Calculated properties

compound  symmetry  system  theory  remark  γ_surf [J m-2]
PuB₁₂(001) slab  Fm3̄m  7.4 Å thick layer  PBEsol+SOC  -  4.13
Rh₅Zn₄Si(110) slab  P4/mmm  4.2 Å thick layer  HSE06  doubtful: it includes the strain energy of another functional's geometry  1.85
KGeF3  P21/m  (010) surface, 11.2 Å film  r²SCAN+SOC  doubtful: it includes the strain energy of another functional's geometry  0.23
LaRhSn3  I4mm  (100) surface, 9.5 Å film  r2SCAN  -  0.80
Ta₃IrRh₂(101) slab  P4/mmm  8.3 Å thick layer  PBEsol  -  3.06
CsNaMgO₂(001) slab  C2/c  9.7 Å thick layer  r2SCAN  -  0.74
YB2C2  I4/mcm  (101) surface, 8.5 Å film  r²SCAN+D3(BJ)  -  1.98
Pd6Ag5Bi  Cmmm  (010) surface, 18.7 Å film  HSE06  doubtful: it includes the strain energy of another functional's geometry  1.05